Simulation summary

Q: What does DFT (LDA) give for MgAuAgIn (space group F-43m)?
A: The density of electronic states g(E) within roughly 0.2 eV on either side of the Fermi level is 0.241 states/eV per atom and the average band velocity magnitude at E$_{F}$ is 12.81 10⁵ m/s.

Task: estimate the PET-OMAD-S (machine-learned potential) result for CuZn$_{2}$AlS$_{4}$ (space group I-4, tetragonal) (remark: without LO-TO splitting).
Answer: highest Γ-point phonon frequency 434 cm⁻¹

Q: What does DFT-r2SCAN give for scandium(III) sulfide (space group R-3c, rhombohedral)?
A: The bulk modulus K is 88 GPa.

Q: What does MS2 give for LiTaOsPb (space group F-43m, cubic)?
A: The atomic volume is 16.1 Å^3/atom.

Q: What does SevenNet-l3i5 (machine-learned potential) give for V$_{2}$Pt$_{3}$Zn (space group P4/mmm, tetragonal) (-1.5% uniaxial strain parallel to [001])?
A: The energy relative to the unstrained structure is 1.425 meV/atom and the σ (uniaxial, tension positive) is -2.146 GPa.

Task: estimate the DFT-PBEsol result for MgAl$_{2}$TiO$_{6}$ (space group R-3, rhombohedral).
Answer: C33 182.9 GPa, C44 45.85 GPa, Hill-averaged Poisson ratio 0.253, longitudinal acoustic velocity (polycrystalline average) 8.378 km s⁻¹, transverse acoustic velocity v$_{T}$ in polycrystalline form 4.821 km s⁻¹ and Debye temperature Θ$_{D}$ from the average sound velocity 733.0 K

Task: estimate the DFT-r2SCAN result for AgCuHgGeS$_{4}$ (space group I-4, tetragonal).
Answer: ΔE$_{f}$ -0.35 eV/atom

Q: What does DFT-PBEsol give for Al$_{6}$PAs$_{5}$ (space group P-4m2, tetragonal)?
A: The bulk modulus K is 75 GPa.

Q: What does rev-vdW-DF2 give for Ga$_{2}$TeS (space group R3m, rhombohedral)?
A: The bulk modulus K is 27 GPa.

Task: estimate the RS-DDH result for Ag4Au2TaNbS8 (space group P-4m2).
Answer: theoretical direct gap E$_{g}$,dir 2.907 eV

Q: What does PET-OMAD-S (machine-learned potential) give for CaO (space group Pm-3m)?
A: The energy difference ΔE vs. the rock salt (B1) structure is 460.2 meV/atom.

Q: What does DFT-r2SCAN give for BaIr$_{2}$Sn$_{2}$ (space group I4/mmm, tetragonal) (remark: without LO-TO splitting)?
A: The highest Γ-point phonon frequency is 206 cm⁻¹.

Q: What does PET-OMat-S (machine-learned potential) give for TiW$_{2}$MoSi$_{8}$ (space group Cmmm, orthorhombic)?
A: The lowest optical phonon frequency at Γ (imaginary shown as negative) is 138.0 cm⁻¹.

Q: What does PET-MAD-S 1.6 (machine-learned potential) give for RuAgZn2 (space group Fm-3m)?
A: The bulk modulus K is 144 GPa.

Q: What does r2SCAN0 give for Mg$_{2}$Zn$_{3}$S$_{4}$Se (space group R3m, rhombohedral)?
A: The theoretical direct gap E$_{g}$,dir is 3.999 eV.

Task: estimate the rSCAN result for AuSnBi (space group F-43m, cubic).
Answer: ΔE$_{f}$ 0.02 eV/atom

Q: What does r2SCAN+SOC give for YScIn (space group P4/nmm, tetragonal)?
A: The ΔE$_{f}$ is -0.48 eV/atom.

Task: estimate the optB88-vdW result for titanium nitride bromide (space group R-3m, rhombohedral) (-1% uniaxial strain parallel to [11-20]).
Answer: theoretical direct gap E$_{g}$,dir 1.173 eV

Task: estimate the evGW@r2SCAN result for KNaBa2Br6 (space group R3) (+1.5% biaxial strain in the (0001) plane, other dimensions held).
Answer: theoretical direct gap E$_{g}$,dir 7.562 eV

Task: estimate the DFT-r2SCAN result for lanthanum oxide (space group R-3c, rhombohedral).
Answer: Voigt–Reuss–Hill shear modulus 41.91 GPa, Hill Young's modulus E$_{H}$ 111.2 GPa, total energy with respect to the P-3m1 structure 50.17 meV/atom, Hill-averaged Poisson ratio 0.327 and longitudinal acoustic velocity (polycrystalline average) 5.141 km s⁻¹

Task: estimate the HISS result for rock-salt gallium telluride (space group Fm-3m, cubic) (+6.75% shear deformation between [001] and [110]) (remark: doubtful).
Answer: energy relative to the unstrained structure 1.128 meV/atom

Q: What does rVV10 give for trigonal Zr3SSeTe4 (space group P3m1, No. 156) (-1% biaxial strain parallel to (0001))?
A: The theoretical band gap is 0.00 eV.

Q: What does DFT-r2SCAN give for Pt2GaSi (space group P4/mmm)?
A: The atomic volume is 14.6 Å^3/atom.

Task: estimate the HLE17 result for BaPb$_{2}$O$_{3}$ (space group Immm, orthorhombic).
Answer: directionally averaged hole effective mass (harmonic mean) 0.525 mₑ